DFT results

- gas-phase dissociative electron attachment e⁻ + AlH2(NHMe) → AlH(NHMe) + H⁻: ωB97M-V//ωB97X-D3(BJ) (remark: not checked against measurements) thermodynamic threshold energy at 0 K 2.96 eV
- dissociative ionization of gaseous SeO2(OH)2 to SeO2(OH)⁺ + OH + 2e⁻ by electron impact: ωB97M-V//ωB97X-D3(BJ) (remark: not checked against measurements) thermodynamic threshold energy at 0 K 13.22 eV
- gas-phase dissociative electron attachment e⁻ + MoOCl(NMe2) → MoOCl + NMe2⁻: r2SCAN-D4//ωB97X-D3(BJ) (remark: not checked against measurements; a ground state's spin is unsure) thermodynamic threshold energy at 0 K 2.85 eV
- SeO2Br⁻ formation by electron attachment to gas-phase SeO2Br2 with loss of a neutral bromine atom: CCSD(T)//ωB97X-D3(BJ) (remark: not checked against measurements) thermodynamic threshold energy at 0 K -3.03 eV